With DFT (PBEsol), we obtain for orthorhombic Al3TiZr4 [Fmmm] (remark: doubtful: the cell and its end members may not have kept one structure) a mixing energy relative to Ti5Al3 and Zr5Al3 in the Fmmm structure of -15.23 meV per atom.